- Ca2Ir2LaYZn2 (space group C2): HSE06 formation energy per atom -0.50 eV/atom
- Zr5Al3 (space group Fmmm): r2SCAN calculated band-gap energy 0.00 eV
- CdPb2Se4Sn (space group R3m), (11-20)-oriented surface, film thickness 6.3 Å: r2SCAN electron affinity 4.35 eV
- SbAsO3 (space group P21/c), sheet, 1 layer: r2SCAN+D3(BJ) cleavage energy Ecl 0.37 J m-2
- ordered In0.5Ga0.5BP2 (space group Amm2), neutral interstitial Ga, 32 atoms per supercell: r2SCAN maximum atomic displacement in the host lattice 1.374 Å
- GeMn2Rh3 (space group Cmmm): HSE06 calculated band-gap energy 0.00 eV
- D022 InPd3: PBEsol average DOS within approximately ±0.4 eV of the Fermi level 0.579 states/eV per atom
- FeGeMn (space group Pnma), (100)-oriented surface, film thickness 12.8 Å: HISS average DOS within approximately ±0.2 eV of the Fermi level 0.268 states/eV per atom, spin polarization around the Fermi energy 7.04 %, largest local spin magnetic moment μ_spin 4.106 μ_B